First-principles data

[r2SCAN] hexagonal Zr2IrAl3 [P6_3/mmc], (11-20) slab: surface energy = 1.94 J m⁻²
[r2SCAN] tetragonal Y3C4 [P4/mnc]: γ (most stable face and termination) = 1.14 J m⁻², Φ (lowest-energy face, lowest-energy termination) = 2.67 eV
[r2SCAN] triclinic K2SnTe3 [P-1], (110) slab: surface energy = 0.11 J m⁻²
[r2SCAN] monoclinic MgZr4N5 [C2/m], (101) slab: work function = 2.09 eV
[r²SCAN+rVV10] trigonal Ti3NbSn2C2 [P3m1]: modulus of rigidity = 96 GPa, Young's modulus of elasticity = 241 GPa
[r²SCAN+U] BaCu2O2 [I41/amd]: elongation of the Wulff shape = 1.06, Wulff shape flatness = 1, percentage area of the main crystallographic form in the equilibrium habit = 47 %, mean surface energy of the equilibrium morphology = 0.69 J m⁻², nanoparticle formation energy (size 5 nm) = -1.481 eV atom⁻¹, equilibrium crystal shape (ECS) sphericity Ψ = 0.91
[a learned potential, on slabs that it relaxed and DFT didn't] stannite Cu2HgSnTe4, face: (0 0 1): Wulff-averaged surface energy from slabs optimized by a machine learning interatomic potential without DFT relaxation = 0.46 J m⁻², surface area share of the dominant form in the equilibrium morphology (slabs relaxed by ML potential, not DFT) = 24 %, Wulff shape flatness (MLIP-relaxed slabs, no DFT relaxation) = 1.21, elongation of the equilibrium crystal shape from slabs relaxed with a machine-learned potential rather than DFT = 1, sphericity of the equilibrium crystal shape from slabs relaxed with a machine-learning potential rather than DFT = 0.96, {001} contribution to the surface area of the equilibrium crystal shape (ECS), from slabs optimized with an ML potential rather than DFT = 20 %
[r²SCAN+rVV10] MgZn2P2 [P-3m1], (0001) surface: surface energy = 0.73 J m⁻²
[r²SCAN+rVV10] Y2AlTe [Cmcm], neutral Te vacancy: total magnetic moment change ΔM upon vacancy formation = 0.00 Bohr magnetons
[r²SCAN+U] monoclinic CrP2O7 [P2_1]: density ρ = 3.04 g/cm^3, E_hull (compound itself excluded from the hull) = 24 meV/atom
[r2SCAN] orthorhombic HoPdSn [Pnma], (101) slab: work function = 3.45 eV
[r2SCAN] tetragonal NiZnGa [P4_2/mmc], (110) slab, no spin: work function = 4.28 eV
[r2SCAN] LiBaN [Pnma]: effective static dielectric constant seen by a point charge = 19.8
[r2SCAN] B2 ScRh [Pm-3m], (221) surface: work function = 3.42 eV
[r²SCAN+rVV10] tetragonal ordered Sn0.5Ge0.5O2 [P-42_1m], (201) slab: surface energy = 1.47 J m⁻²
[r²SCAN+D4] monoclinic LiAgCl4 [C2/c]: bulk modulus B = 16 GPa
[r²SCAN+rVV10] Bi2O2(TeO3) [Aem2]: density ρ = 7.97 g/cm^3, E_hull (compound itself excluded from the hull) = -14 meV/atom, E_coh per atom = 4.06 eV atom⁻¹; vs experimental value: density = 7.78 g/cm³ (smirnite, specific gravity)
[r²SCAN+rVV10] monoclinic Ac2OsO6 [P2_1/c], (10-2) slab: VBM depth below vacuum = 4.92 eV
[r²SCAN+rVV10] LiInSnO4 [Imma]: bulk modulus B = 108 GPa
[DD-r²SCANH with spin-orbit coupling] Al10Ge2O19 [Pm]: calculated band gap = 6.57 eV
[r2SCAN] tetragonal RbBaMn4As4 [P4/mmm], (001) slab: work function = 1.97 eV
[HSE06] fluorpyromorphite (Pb5(PO4)3F): calculated band gap = 5.05 eV
[r2SCAN] orthorhombic LaRh2Ge [Cmcm]: magnetic moment per atom = 0.00 Bohr magnetons per atom
[r2SCAN] orthorhombic ordered Rb0.75Na0.25Pb [Cmcm]: cell volume per atom = 41.9 Å3/atom
[r2SCAN] tetragonal MnFe3Al4 [I4/mmm], V_Mn[0] defect, Mn-rich: E_f = 0.19 eV
[r2SCAN] rhombohedral LaAgO2 [R-3m]: density ρ = 5.96 g/cm^3, E_hull (compound itself excluded from the hull) = 22 meV/atom, E_coh per atom = 5.48 eV atom⁻¹
[PBE0] triclinic NiZr12Sn3O32 [P1]: cell volume per atom = 11.6 Å3/atom
[HSE06] tetragonal ZnCN2 [I-42d]: magnetic moment per atom = 0.00 Bohr magnetons per atom
[r²SCAN+U] cubic Mg3NiO4 [Pm-3m], (100) slab: surface energy = 1.12 J m⁻²
[r2SCAN] tetragonal Fe5Ni4 [I4/mmm]: magnetic moment per atom = 1.87 Bohr magnetons per atom
[r2SCAN] Mg2ZnSe2S [Cmc21], (110) surface: surface energy = 0.48 J m⁻²
[r²SCAN+rVV10] orthorhombic Zr3AuS [Cmcm]: E_form = -1.03 eV atom⁻¹